DD-PBE0 on HSE06 geometries predicts that a complex of a substitutional B impurity at the Al site and a substitutional S impurity at the N site in 2H-aluminium nitride (charge 0, spin 1/2, about Cs symmetry, nucleus: Al with 4 N at 1.86 to 1.90 Å, 4.81 Å from the atom with the most spin, mean of 2 alike) (remark: this charge is never the stable one) has a quadrupole coupling eQVzz/h of ²⁷Al of 2.28 MHz and a net spin on the atom (in its Voronoi cell) of 0.005 electrons.